DFT results

We ran PBEsol on HSE06 geometries on the O_i-C_i associate in 4H-silicon carbide (4H polytype, charge +1, spin 1/2, about Cs symmetry, nucleus: C with 1 C at 1.44 Å and 3 Si at 1.85 to 1.92 Å, 1.44 Å from the atom with the most spin) and found that its A_iso(¹³C) is -8.54 MHz, its dipolar ¹³C hyperfine coupling constant T (A∥ = a_iso + 2T) is 7.17 MHz and its spin density integrated over the atom's Voronoi cell is 0.077 electrons.
We ran r2SCAN with spin–orbit coupling + Boltzmann transport with a constant relaxation time on B2 PdAl (relaxed using the r2SCAN functional) (remark: the same calculation in r2SCAN missed its lab check on Hall coefficients for a constant mean free path) and found that its weak-field ordinary Hall coefficient at 295 K is 0.459 ×10⁻¹⁰ m³/C.
When slip by 1/3[-1-123] on (11-22) in GaN (P63mc) (between atomic planes 1.02 Å apart) is calculated with PBEsol on r2SCAN geometries (remark: not checked against measurements), the unstable stacking fault energy γ_usf with relaxation only normal to the slip plane is 3202 mJ/m².
When F migration by the interstitial mechanism in TiAl3 (I4/mmm) (at the highest saddle for diffusion in three dimensions, F next to 1 Al and 2 Ti) is calculated with r2SCAN, the lower F vibrational frequency ħω normal to the jump path in a rigid host lattice is 45 meV and the energy ħω of the higher of the two F modes transverse to the diffusion path (frozen lattice) is 62 meV.
When the gas-phase dissociative ionization e⁻ + RhCp(CO)(PF3) → RhCp(PF3) + CO⁺ + 2 e⁻ is calculated with r2SCAN-D4//ωB97X-D3(BJ) (remark: not checked against measurements; a ground state's spin is unsure), the 0 K thermochemical limit for the reaction is 16.56 eV.
When threefold-coordinated Si with back bonds to one Ge, one O and one Si near the interface of HfO2/SiO2 on Si-strained Si0.75Ge0.25(001) (0.6 Å into the Si0.75Ge0.25 from interface 1, the upper (001) face of Si0.75Ge0.25 against SiO2, total charge +1, reaction: Si-H + H in a bond of the channel → bare Si + H2) is calculated with HISS + transition-state theory with a kT/h prefactor (remark: one path at one site in one model; the same calculation in HSE06 missed its lab check), the log10(k_forward [s⁻¹]), ZPE included, at 125 °C is 1.8, the log10(k_forward [s⁻¹]), ZPE included, at 400 °C is 6.6, the log10 k_−1 (k_−1 in s⁻¹, reverse step, ZPE-corrected) at 125 °C is 2.7 and the log10 k_−1 (k_−1 in s⁻¹, reverse step, ZPE-corrected) at 400 °C is 7.1.
When an O atom (neighbours Zn at 2.02 Å (which has 4 O), In at 2.06 Å (5 O), In at 2.16 Å (4 O), In at 2.24 Å (6 O)) in indium zinc oxide (amorphous, 2 In per 1 Zn) (sample 1, generated by quenching, no defect introduced) is calculated with r2SCAN (remark: not checked against measurements; a learned potential made the glass), the initial-state O 1s core-level shift (CLS) from the mean O binding energy in the defect-free film is -0.11 eV.
When a C atom (in C2H6Al; bonded to 3 H and Al) of reacted AlMe2Cl (split into C2H6Al (on Al and F) and Cl (on Al)) on AlN(0001) with 3/4 ML of F (1 ML = one per top-layer Al atom) (surface coverage 1.00 nm⁻²) is calculated with PBEsol ΔSCF on r2SCAN+rVV10 geometries (remark: not checked against measurements; the slab has an unscreened polarization field; other products may be lower), the C 1s core-level shift with respect to C bound to 3 H and Al in gaseous dimethylaluminum chloride is -0.19 eV.
We ran scalar-relativistic r2SCAN on a single gas-phase pair of neutral Sn and I atoms (spin treatment: unrestricted, state: lowest found) and found that its ⟨S²⟩(R = 0.35 Å) is 0.75, its ⟨S²⟩(R = 0.4 Å) is 0.75, its ⟨S²⟩(R = 0.45 Å) is 0.75, its ⟨S²⟩(R = 0.5 Å) is 0.76, its ⟨S²⟩(R = 0.6 Å) is 1.74 and its ⟨S²⟩(R = 0.7 Å) is 8.75.
When the electron-attachment-induced fragmentation of vapor-phase SiCl4 into SiCl3⁻ and neutral Cl is calculated with r2SCAN-D4//ωB97X-D3(BJ) (remark: not checked against measurements), the 0 K thermochemical limit for the reaction is 1.84 eV.
We ran ωB97M-V//ωB97X-D3(BJ) on the dissociation of ZrH2Cl⁻ into ZrH2 and Cl⁻ in the gas phase (remark: not checked against measurements; a ground state's spin is unsure) and found that its dissociation energy at 0 K is 2.82 eV.
We ran optB88-vdW//rev-vdW-DF2 on CH3CHCH3* ⟶ CH3CHCH2* + H* at the Al-terminated (110) facet of γ-phase TiAl (remark: not checked against measurements) and found that its ΔrE for separately adsorbed species is 0.05 eV.
When an O atom (bonded to 2 In and 2 Zn at 1.94 to 2.40 Å) in non-crystalline In–Ga–Zn oxide with [In]:[Ga]:[Zn] = 5:1:3 (sample 3, generated by quenching, no defect introduced) is calculated with r2SCAN with semicore states (remark: such values missed their lab check; a learned potential made the glass), the ¹⁷O NMR quadrupolar coupling parameter C_Q is -1.57 MHz.
When an In atom (neighbours O at 2.08, 2.08, 2.09, 2.15 and 2.35 Å; nearest metal Zn at 3.10 Å; 4.42 Å from the defect) at an O vacancy (charge +1; the missing O was bonded to 4 In; nearest metals In at 1.9 Å, In at 2.1 Å, In at 2.5 Å, Zn at 2.9 Å and In at 2.9 Å) in indium zinc oxide (amorphous, 1 In per 2 Zn) is calculated with HSE06 on r2SCAN geometries (remark: not checked against measurements; a learned potential made the glass; it may ionize in a larger cell; this method's Ga and In couplings were 30 to 70% too small in two measured radicals; the isotropic part lacks core polarization; this form is never the stable one in HSE06), the A_iso(¹¹⁵In) is 45.6 MHz, the smallest-magnitude principal value of the ¹¹⁵In hyperfine tensor is 44.9 MHz, the ¹¹⁵In HFCC (intermediate-magnitude principal component) is 45.1 MHz and the largest-magnitude principal value of the ¹¹⁵In hyperfine tensor is 46.9 MHz.
We ran r2SCAN+rVV10 on an adatom of Cu on free-standing monolayer h-BN (remark: not checked against measurements) and found that its binding energy of the free neutral atom to the sheet (positive if bound) is 0.59 eV.
We ran r2SCAN+rVV10 on C2H6/Si(100)-(2×1)-H (one H bonded to each dimer atom) (intact molecule, surface coverage 0.85 nm^-2) and found that its deformation energy of the surface is 0.00 eV, its ΔE_def of the adsorbate is 0.00 eV, its ΔE_int of the deformed adsorbate and slab is -0.18 eV and its non-local dispersion part of the adsorption energy is -0.14 eV.
We ran r2SCAN on an isolated [001] wire in vacuum, 0.62 nm in diameter, of PtSi (platinum silicide) (Pnma) (longitudinal transport at 300 K, one 12-atom Pt6Si6 unit per period) (remark: not checked against measurements; partly reconstructed from the ideal cut; gapped, so only thermal carriers conduct and the value is very unsure) and found that its ballistic Landauer conductance is 0.121 G₀, its ballistic conductance per unit cross-sectional area is 0.0308 ×10¹⁵ S/m², its ballistic conductance per unit area normalised by its bulk value is 0.0788 and its electrical conductivity normalized to the bulk value for the same constant relaxation time is 0.0146.
We ran PBE0-D3(BJ)//ωB97X-D3(BJ) on the gas-phase dissociative ionization e⁻ + SiHMe → SiH⁺ + CH3 + 2 e⁻ (remark: not checked against measurements) and found that its 0 K thermochemical limit for the reaction is 11.13 eV.
We ran B2GP-PLYP-D3(BJ)//ωB97X-D3(BJ) on the gas-phase ion-pair formation e⁻ + HfCp2(OMe) → HfCp2⁺ + OCH3⁻ + e⁻ (remark: not checked against measurements) and found that its 0 K thermochemical limit for the reaction is 8.94 eV.
We ran scalar-relativistic r2SCAN on a single gas-phase pair of neutral Ar and Rh atoms (stationary Ar atom bombarded by Rh at the stated lab energy, classical treatment, repulsive wall only, lowest state found) (remark: not checked against measurements) and found that its Sn at 358 eV is 553 eV Å², its Sn at 1073 eV is 1030 eV Å², its Sn at 3576 eV is 1850 eV Å² and its Sn at 10728 eV is 2720 eV Å².
We ran rev-vdW-DF2 on adsorbed CH3CHOH on Ir(111) (remark: this method missed its lab check) and found that its ΔEf (vs. CH4(g), H2O(g), H2(g)) is 1.14 eV.
When an isolated slab with 8 metal-atom layers built from bulk ferroelectric Pca21 ZrO2 in the (011) orientation (spontaneous polarization along c, (1×2) supercell, 1 O²⁻/76 Å² shifted from the − face to the + face) is calculated with r2SCAN+rVV10 (remark: not checked against measurements), the mean d(M–O_2c) at the P⁺ surface is 2.02 Å, the mean net Bader charge of O coordinated to 2 metal atoms at the positive polar face is -1.29 e, the mean d(M–O_3c) at the P⁺ surface is 2.15 Å and the mean net Bader charge of O coordinated to 3 metal atoms at the positive polar face is -1.31 e.
When the gas-phase reaction Rh(MeCp)(chd) → Rh(MeCp) + chd (chd: 1,3-cyclohexadiene) is calculated with a collision-limit estimate on r2SCAN-D4//PBE0-D3(BJ) (remark: not checked against measurements), the log₁₀ of the upper-bound high-pressure-limit rate coefficient in s⁻¹ at 200 °C is -18.2, the log₁₀ of the upper-bound high-pressure-limit rate coefficient in s⁻¹ at 300 °C is -11.3 and the log₁₀ of the upper-bound high-pressure-limit rate coefficient in s⁻¹ at 400 °C is -6.5.
We ran DD-PBE0 on HSE06 geometries on the O_i-V_Ge associate in alpha-germanium (at the measured lattice, charge -1, spin 1/2, about Cs symmetry, nucleus: Ge with 4 Ge at 2.45 to 2.49 Å, 7.51 Å from the atom with the most spin) (remark: probably depends on the cell's size; sensitive to the k-mesh) and found that its spin density integrated over the atom's Voronoi cell is 0.024 electrons.
When wurtzite GaN with In on 33.3% of the cation sites ((0001) film at +1% biaxial strain, one quasi-random Ga32In16N48 cell) is calculated with PBEsol (remark: not checked against measurements), the lattice constant a is 3.332 Å and the unit-cell parameter c is 5.327 Å.
We ran LAK on r2SCAN geometries on interstitial H (charge 0; as H on metal; nearest metals Zn at 1.7 Å, Ga at 1.9 Å, Ga at 2.6 Å, Zn at 2.8 Å and Ga at 3.4 Å) in amorphous Ga-Zn oxide (Ga:Zn = 2:1) (remark: not checked against measurements; a learned potential made the glass; the structure isn't a minimum in HSE06; this form is never the stable one in HSE06) and found that its standard deviation of the complete electron paramagnetic resonance line shape from hyperfine coupling to indium, gallium and hydrogen nuclei is 16.7 mT, its square root of the second central moment of the full EPR spectrum due to In, Ga and H hyperfine interactions without the nucleus contributing most is 5.4 mT and its spin PR (fraction of the ~170-atom supercell) is 0.044.
When a Cl atom (bonded to Si; Cl-Si 2.06 Å; one of 2 alike) of intact adsorbed SiCl4 on amorphous Al2O3 with 7.2 OH per nm² (coverage 0.90 per nm²) is calculated with PBEsol ΔSCF on r2SCAN+rVV10 geometries (remark: not checked against measurements; one small patch, and a learned potential made the glass; the surface is metastable, as it has a lower form; a bond of the surface opens), the Cl 2p3/2 core-level shift with respect to Si-bound Cl in gaseous SiCl4 is -2.14 eV.
When HF attack on a Ti(OH)2F-OTi(OH)3 cluster representing TiO2 with Ti–O bond rupture in aqueous medium (3 additional explicit water molecules, 1 M etchant, pathway in which the metal first binds the incoming group) is calculated with ωB97M-V/C-PCM//B3LYP-D4 (remark: this method missed its lab check; includes the metal's uptake of water; the metal may hold too few waters; forms with a further bridge, which can be much lower, were left out), the G_rel of the reactant complex (RC) at 25 °C, with the infinitely separated reactants set to zero is 2.5 kJ/mol, the Gibbs energy of activation for TS1 measured from the separated reactants (Ti-F formation and H transfer, 25 °C) is 8.9 kJ/mol, the ΔG(INT1) at 25 °C relative to separated reactants (scissile bond intact, incoming non-water ligand coordinated to the metal) is -35.0 kJ/mol, the G_rel of the 2nd TS (H transfer, 25 °C, reference: reactants at infinite separation) is 0.2 kJ/mol, the Gibbs free energy of the second intermediate (bond intact, new non-water ligand on the metal) relative to the separated reactants at 25 °C is -7.7 kJ/mol and the ΔG(separated reactants → Ti-O cleavage TS3) at 25 °C is 8.1 kJ/mol.
When the gas-phase dissociative electron attachment e⁻ + Co(SiH3)(CO) → Co(CO)⁻ + SiH3 is calculated with B2GP-PLYP-D3(BJ)//ωB97X-D3(BJ) (remark: not checked against measurements), the 0 K thermochemical limit for the reaction is 2.10 eV.
We ran a mean-field microkinetic model on rev-vdW-DF2 (worse than guessing on published processes) on thermal ALD of Co on Co(0001) from Co2(CO)8, then H2O (doses: 10 Pa for 2 s then 100 Pa for 10 s, with 5 s purges) (remark: this model missed its lab check; may miss an oxide, with no Hubbard U; the model has no sink for the precursor's carbon, so any that stays limits growth; unlimited, CVD-like growth from an endless supply of gas, with solid C favoured) and found that its net number of Co atoms deposited per unit area per cycle at 300 °C is 170000 atoms/nm² and its net number of Co atoms deposited per unit area per cycle at 400 °C is 160000 atoms/nm².
When Cu_i in ordered Ge0.25Si0.75 (P-4m2) (ordered phase of the alloy) is calculated with r2SCAN (remark: may be far off, from a poor partition), the QTAIM charge of the Cu atom with the defect in the +1 charge state is 0.24 e and the QTAIM charge of the Cu atom with the defect in the 0 charge state is 0.05 e.
When charge-compensated Al-doped tetragonal Hf0.5Zr0.5O2 (P42/nmc) with Al on 6.25% of cation sites and vacancies on 1.56% of O sites (0% biaxial strain relative to the polar phase's (111) plane, lowest-energy orientation for this phase, one Hf15Zr15Al2O63 SQS cell) is calculated with r2SCAN (remark: not checked against measurements; the tetragonal cell is distorted, and is tetragonal only on average), the shortest edge length of the pseudo-cubic unit cell is 5.084 Å, the middle pseudocubic lattice parameter is 5.093 Å and the longest edge of the pseudocubic cell is 5.234 Å.